Simulation summary

* the transition state of the gas-phase ligand exchange GeCl4 + BBr3 → GeBrCl3 + BBr2Cl, singlet path: ωB97X-D3(BJ) length of the Ge-Cl bond being cleaved 2.39 angstrom, MBO(Ge–Cl) for the breaking bond 0.58, length of the B-Br bond being cleaved 2.08 angstrom, MBO(B–Br) for the breaking bond 0.89, r(Ge–Br) for the bond being formed 2.56 angstrom, Mayer bond order of the incipient Ge···Br bond 0.58